Ti5Cr3C2N2 (space group C2); r2SCAN (remark: doubtful); mean density of states in a window of roughly ±0.4 eV centred on E$_F$ 0.519 states/eV per atom; spin polarization near the Fermi level 9.89 %; largest on-site spin moment 2.432 μ_B
Ru2Ir9Co (space group P4/mmm), -1% biaxial strain in the (100) plane; r2SCAN; mean density of states in a window of roughly ±0.4 eV centred on E$_F$ 0.887 states/eV per atom; spin polarization near the Fermi level -2.23 %